Simulation summary

When AgMnAuAsTe4 (space group I-4) is calculated with HSE06, the computed band gap is 0.00 eV.